Compound	System	Method	Remark	Result
amorphous Al2O3 with 7.2 OH per nm², carrying the product of MoF6 → MoF5* + F* (with one of the surface's O pulled off it and onto the Mo in the product's settled form, so that the unit has no bond to the surface)	reaction MoOF5* + H2 → MoHF5(OH)*, 1.11 nm² cell, gas at 10 Pa	transition-state theory on optB88-vdW//r²SCAN+rVV10	not checked against measurements; one patch of a glass that a learned potential made; the precursor's own reaction is doubtful; the slab has a lower form; with estimated vibrations	log10 of the rate constant of the reaction from the adsorbed state in s⁻¹ (250 °C) -11.6
methylated a-SiO2 (SiOCH model) with 2.8 Si-CH3 and 1.4 OH per nm²	reaction [C4H12NSi]* + Ru(C6H6)(chd) → [C4H12NSi]Ru(C6H6)* + chd (Ru(C6H6)(chd) = (benzene)(1,3-cyclohexadiene)ruthenium) at a full inhibitor layer of bis(dimethylamino)dimethylsilane (bound by SiMe2(NMe2)2 + H* → SiC4H12N* + C2H7N; 0.7 per nm²), in-plane cell area 1.45 nm², pressure of the gas 10 Pa	transition-state theory on HSE06-D3(BJ)//r²SCAN+rVV10	not checked against measurements; from a constrained structure, not a true saddle; one patch of a glass that a learned potential made; the products lie above the transition state; the slab may have a lower form; with estimated vibrations	log10 of the rate constant of the reaction from the adsorbed state in s⁻¹ (250 °C) -13.3
bare Mo(110)	reaction Ru(tmm)(CO)3 → Ru(tmm)(CO)2* + CO* (Ru(tmm)(CO)3 = tricarbonyl(trimethylenemethane)ruthenium) at a full inhibitor layer of pyridine (bound by pyridine → C5H4N* + ½ H2; 4.6 per nm²), 1.54 nm² cell, gas at 10 Pa	transition-state theory on rev-vdW-DF2//r²SCAN+rVV10	not checked against measurements; from a constrained structure, not a true saddle; with estimated vibrations	log10 of the rate constant of the reaction from the adsorbed state in s⁻¹ (250 °C) -18.2
amorphous HfO2 with 6.7 OH/nm²	reaction SiMe2(tBu)(NMe2) → SiMe2(tBu)* + NMe2* (with further changes of bonds; SiMe2(tBu)(NMe2) = (tert-butyl)(dimethylamino)dimethylsilane), in-plane cell area 1.19 nm², pressure of the gas 10 Pa	transition-state theory on HSE06-D3(BJ)//r²SCAN+rVV10	r2SCAN+rVV10 missed its lab check on sticking probabilities; a lower path may exist; one patch of a glass that a learned potential made; with estimated vibrations	log10 of the rate constant of the reaction from the adsorbed state in s⁻¹ (250 °C) -10.3
bare tungsten(110)	reaction Mo(MeCp)(CO)2(NO) → Mo(MeCp)(CO)(NO)* + CO* (Mo(MeCp)(CO)2(NO) = dicarbonyl(methylcyclopentadienyl)(nitrosyl)molybdenum) at a full inhibitor layer of acetic acid (bound by AcOH → C2H3O2* + ½ H2; 7.4 per nm²), in-plane cell area 1.48 nm², pressure of the gas 10 Pa	transition-state theory on rev-vdW-DF2//r²SCAN+rVV10	not checked against measurements; the inhibitors move aside, over an unknown barrier; with estimated vibrations	log10 of the rate constant of the reaction from the adsorbed state in s⁻¹ (250 °C) -10.8
amorphous Si2N2O with surface coverages of 1.7 nm⁻² for NH2, 3.4 nm⁻² for OH and 3.4 nm⁻² for NH	reaction N-H* + MoCl5 → N-MoCl4* + HCl at a full inhibitor layer of (dimethylamino)trimethylsilane (bound by SiMe3(NMe2) + H* → SiC3H9* + C2H7N; 2.5 per nm²), less one molecule per cell,, in-plane cell area 1.18 nm², pressure of the gas 10 Pa	transition-state theory on optB88-vdW//r²SCAN+rVV10	not checked against measurements; its edge-sharing tetrahedra may be unusually reactive; one patch of a glass that a learned potential made; the slab has a lower form; with estimated vibrations	log10 of the rate constant of the reaction from the adsorbed state in s⁻¹ (400 °C) 4.0
amorphous Si3N4 slab terminated by F (4.3 per nm²) and NH (4.3 per nm²)	reaction HfCl4 → HfCl3* + Cl* (opening one of the surface's Si-N bonds), in-plane cell area 1.16 nm², pressure of the gas 10 Pa	transition-state theory on ωB97M-V//r²SCAN+rVV10	r2SCAN+rVV10 missed its lab check on sticking probabilities; its edge-sharing tetrahedra may be unusually reactive; one patch of a glass that a learned potential made; the saddle covers only part of the step; the slab has a lower form; with estimated vibrations	log10 of the rate constant of the reaction from the adsorbed state in s⁻¹ (250 °C) -0.4
bare ruthenium(0001)	reaction Ta(NMe2)5 → Ta(NMe2)4* + NMe2* (Ta(NMe2)5 = pentakis(dimethylamido)tantalum) at a full inhibitor layer of bis(dimethylamino)dimethylsilane (bound by SiMe2(NMe2)2 → SiC6H17N2* + ½ H2; 1.9 per nm²), in-plane cell area 1.57 nm², pressure of the gas 10 Pa	transition-state theory on rev-vdW-DF2//r²SCAN+rVV10	not checked against measurements; an unconfirmed saddle; the inhibitors move aside, over an unknown barrier; with estimated vibrations	log10 of the rate constant of the reaction from the adsorbed state in s⁻¹ (250 °C) -15.3
hydroxylated m-ZrO2(-111) slab carrying 4.5 bridging OH per nm²	reaction O-H* + Hf(NMe2)4 → O-Hf(NMe2)3* + HNMe2 (Hf(NMe2)4 = tetrakis(dimethylamido)hafnium) at a full inhibitor layer of butylphosphonic acid (bound by BuPO3H2 + OH* → PC4H10O3* + H2O; 4.5 per nm²), in-plane cell area 1.33 nm², pressure of the gas 10 Pa	transition-state theory on HSE06-D3(BJ)//r²SCAN+rVV10	not checked against measurements; from a constrained structure, not a true saddle; the reference layer relaxed to a lower form; with estimated vibrations	log10 of the rate constant of the reaction from the adsorbed state in s⁻¹ (250 °C) -101.0
pristine TiN(100)	reaction [C4H12NSi]* + Mo(NtBu)2(NMe2)2 → NMe2* + [C4H12NSi]Mo(NtBu)2(NMe2)* (Mo(NtBu)2(NMe2)2 = bis(tert-butylimido)bis(dimethylamido)molybdenum) at a full inhibitor layer of bis(dimethylamino)dimethylsilane (bound by SiMe2(NMe2)2 → SiC4H12N* + C2H6N*; 1.1 per nm²), in-plane cell area 1.78 nm², pressure of the gas 10 Pa	transition-state theory on optB88-vdW//r²SCAN+rVV10	not checked against measurements; its electronic state is in doubt; with estimated vibrations	log10 of the rate constant of the reaction from the adsorbed state in s⁻¹ (250 °C) -18.2
amorphous TiO2 with 4.1 OH/nm²	reaction O-H* + Ru(tmm)(CO)3 → O-Ru(CO)3(tmm·H)* (Ru(tmm)(CO)3 = tricarbonyl(trimethylenemethane)ruthenium) at a full inhibitor layer of butanethiol (bound by BuSH + OH* → C4H9S* + H2O; 2.7 per nm²), less one molecule per cell,, in-plane cell area 1.46 nm², pressure of the gas 10 Pa	transition-state theory on optB88-vdW//r²SCAN+rVV10	not checked against measurements; one patch of a glass that a learned potential made; with estimated vibrations	log10 of the rate constant of the reaction from the adsorbed state in s⁻¹ (250 °C) 4.2
amorphous Ta2O5 with 4.7 OH/nm²	reaction C3H9Si* + H2O → C3H10OSi + H* at a full inhibitor layer of (dimethylamino)trimethylsilane (bound by SiMe3(NMe2) + H* → SiC3H9* + C2H7N; 3.9 per nm²), in-plane cell area 1.27 nm², pressure of the gas 10 Pa	transition-state theory on rev-vdW-DF2//r²SCAN+rVV10	r2SCAN+rVV10 missed its lab check on layers' densities and losses; a higher saddle may lie on the way; one patch of a glass that a learned potential made; the slab has a lower form; with estimated vibrations	log10 of the rate constant of the reaction from the adsorbed state in s⁻¹ (250 °C) -2.6
bare copper(111)	reaction Hf(OtBu)4 → Hf(OtBu)3* + OtBu* (Hf(OtBu)4 = tetrakis(tert-butoxo)hafnium) at a full inhibitor layer of pyridine (bound by pyridine → C5H4N* + ½ H2; 4.7 per nm²), in-plane cell area 1.48 nm², pressure of the gas 10 Pa	transition-state theory on optB88-vdW//r²SCAN+rVV10	not checked against measurements; a surface atom is drawn up, over an unknown barrier; from a constrained structure, not a true saddle; with estimated vibrations	log10 of the rate constant of the reaction from the adsorbed state in s⁻¹ (250 °C) -24.5